Calculated properties

hafnium digermanide (100) surface [Cmcm], film 3.8 angstroms in thickness | r2SCAN meta-GGA | average distance from each atom to its closest neighbor: 2.575 Å | film thickness (nucleus to nucleus): 4.261 Å | shortest nearest-neighbor distance: 2.496 Å